Computed values

| crystal | space group | theory | median phonon energy weighted by contribution to the resistivity at 77 K [meV] |
|---|---|---|---|
| Ba₃Ga₂Al₃ | P6₃/mmc, no. 194 | DFT (r2SCAN) | 11 |
| Ru | P63/mmc | DFT (r2SCAN) | 17 |
| LaPtGa₆ | P4/mmm, no. 123 | DFT (r2SCAN) | 9.5 |
| Sr₄Rh | Cmce, no. 64 | DFT (r2SCAN) | 7.9 |